First-principles data

crystal  symmetry  functional  remark  result
Pd1 Pt1 Sc1  #194  r2SCAN  -  lightness in the CIE L*a*b* color space 73; CIELAB a* (+ red, − green) 1; colour coordinate b* -1; C* 2
double perovskite Cs2KTbCl6  -  HSE06  4f levels left out  calculated direct band gap 6.60 eV